Simulation summary

Calculations on the $\mathrm{Fe_{Ga}}$ defect in CuAu-I GaAlAs$_2$ (atomically ordered alloy) with r2SCAN yield a number of unpaired electrons in the 0 charge state of 5, a number of unpaired electrons in the -1 charge state of 4, a Fe local moment for q = 0 (PAW sphere) of 3.59 μB and a Fe local moment for q = -1 (PAW sphere) of 3.29 μB.
With r2SCAN on HSE06 geometries, we obtain for Y on Al's site in alpha-Al2O3 (R-3c) (charge +1, spin 1/2, about C1 symmetry, nucleus: O with 4 Al at 1.84 to 1.98 Å, 2.71 Å from the atom with the most spin) (remark: in a test radical the isotropic part was over 25% off the all-electron value) an a$_{iso}$(¹⁷O) of -4.63 MHz and an anisotropic ¹⁷O hyperfine coupling constant b (A∥ = a + 2b) of -6.18 MHz.
With r2SCAN+rVV10, we obtain for wurtzite Al0.67Sc0.33N with Ti on 4.17% of the cation sites and C on 4.17% of the anion sites (stress-free, one quasi-random Al30Sc16Ti2C2N46 cell, single domain) (remark: this method missed its lab check) a piezoelectric strain coefficient d$_{33}$ of 25.8 pm/V, a piezoelectric strain coefficient d$_{31}$ of -9.0 pm/V, a piezoelectric strain coefficient d$_{15}$ of -2.0 pm/V and a film piezoelectric modulus d33,f under substrate clamping, along c of 13.60 pm/V.
Calculations on the gas-phase reaction TeH(vinyl) → Te + C2H4 with ωB97M(2)//PBE0-D3(BJ) (remark: not checked against measurements; the products need a change of spin) yield an enthalpy of activation at 298 K (one step) of 132.7 kJ mol⁻¹.
With r2SCAN, we obtain for S substituting for Si at the coincidence interface of C54 TiSi2(001) with bcc Ta(110) (substituting for Si 3.2 Å from the interface plane, one solute atom per 1.18 nm², matched at 6:15 surface cells, rotated by 10.7°, Ta strained by 1.6% and 0.2%, with a the shortest axis and c the longest) (remark: not checked against measurements; an idealized interface, with no sites tried inside the Ta) a solute binding energy relative to a substitutional site in bulk TiSi$_2$, negative if bound of -0.53 eV.
With optB88-vdW//rev-vdW-DF2, we obtain for TaF3 adsorbed on N-terminated ε-TaN(10-11) (remark: the same calculation in rev-vdW-DF2 missed its lab check on binding energies) a harmonic free energy of adsorption at 10 Pa and 200 °C of -3.50 eV, a harmonic free energy of adsorption at 10 Pa and 300 °C of -3.22 eV and a harmonic free energy of adsorption at 10 Pa and 400 °C of -2.94 eV.
Calculations on an In atom (bonded to 5 O; to 6 O without the defect; 3.50 Å from the defect) at interstitial H (charge -1; as H on metal; nearest metals In at 1.8 Å, In at 2.0 Å, Ga at 2.4 Å, In at 2.9 Å and In at 3.5 Å) in amorphous In-Ga oxide (In:Ga = 3:1) with r2SCAN (remark: such values missed their lab check, which had only other elements; a learned potential made the glass; usually not the lowest form at this charge; includes a lasting rearrangement of the glass) yield a ¹¹⁵In nuclear quadrupole coupling constant (C_Q) of -181 MHz and a η$_Q$ of 0.03.
Calculations on TaCl$_5$/Si(100)-p(2×2), clean surface with buckled dimers (coverage 0.85 per nm², reacted: split into TaCl4 (on Si) and Cl (on Si), 1 Ta-Cl bond opened) with r2SCAN+rVV10 (remark: this method missed its lab check; other products may be lower) yield a reactive adsorption energy relative to the gas-phase molecule (negative = exothermic) of -2.43 eV.
With ωB97M-V//ωB97X-D3(BJ), we obtain for the gas-phase dissociation ReF⁺ → Re⁺ + F (remark: not checked against measurements; unsure, as CCSD(T) disagrees; includes a large, rough spin-orbit shift) a dissociation energy at 0 K of 4.01 eV.
Calculations on gaseous GeH3(SMe) (name: (methanethiolato)germane) with ωB97M-V//ωB97X-D3(BJ) yield an energy of the relaxed cation relative to the cation at the neutral geometry of -0.24 eV.
With LDA, we obtain for the Ruddlesden-Popper phase Ca$_2$TiO$_4$ (film with +2% biaxial strain in the (001) plane, P42/ncm symmetry, ideal Ruddlesden-Popper frame with a ≤ b, single-domain state at constant strain and 0 K) (remark: the same calculation in r2SCAN+rVV10 missed its lab check) a ⟨ε$_s$⟩ of 66.9, a static dielectric constant ε$_s$ normal to the film plane of 17.4, a static dielectric tensor component ε$_{aa}$ of 91.7, a b-axis static k value of 91.7 and a static permittivity parallel to the c axis of 17.4.
Calculations on a Zn atom (bonded to 3 O at 1.84 to 1.95 Å) in low-density non-crystalline InGaZnO$_4$ (mass density 5.24 g/cm³) (melt-quench model no. 5, without defects) with LAK on r2SCAN geometries (remark: such values missed their lab check; a learned potential made the glass) yield a nuclear quadrupole coupling constant C_Q of ⁶⁷Zn of 52.3 MHz.
With rev-vdW-DF2//r2SCAN+rVV10, we obtain for the reaction Y* + 3 F* + 2 Hhfac(g) → Y vacancy + YF(hfac)2(g) + 2 HF(g) at a top Y atom (originally bonded to 3 O and 3 F) on fluorinated (111)-oriented slab of bixbyite Y$_2$O$_3$ with 3.1 × 10¹⁴ fluorine atoms per cm² (surface unit cell of 1.94 nm²) (remark: r2SCAN+rVV10 missed its lab check on which materials etch) an energy of the overall reaction per atom removed of 6.66 eV.
Calculations on outward migration of carbon at the Al/Ni-terminated (110) surface of NiAl (1.4 C atoms/nm², from the lowest-energy site at a depth of 2.15–4.3 Å to the lowest-energy site within 2.15 Å below the surface) with rev-vdW-DF2 + harmonic transition-state theory (remark: not checked against measurements; a whole plane shifted sideways, so it may depend on the slab's size) yield a log₁₀[k(200 °C)/s⁻¹] of 12.2, a log₁₀[k(300 °C)/s⁻¹] of 12.4 and a log₁₀[k(400 °C)/s⁻¹] of 12.5.
With optB88-vdW//rev-vdW-DF2, we obtain for decomposition of adsorbed CHNH$_2$ to adsorbed NH$_2$ and adsorbed CH on the Pt(111) surface (remark: the same calculation in rev-vdW-DF2 missed its lab check) an activation energy from the adsorbed reactant of 1.23 eV.
Calculations on Gd on Sn's site in rutile SnO2 (P42/mnm) with DD-RSH-CAM (remark: a lower state may be missing; this method missed its lab check on levels) yield a FWHM at 300 K of the luminescence from electron capture by a centre of charge 0 of 0.70 eV.